{"formula": "α-germanium telluride", "xc": "optB86b-vdW", "magnetization M [μB/atom]": 0.00}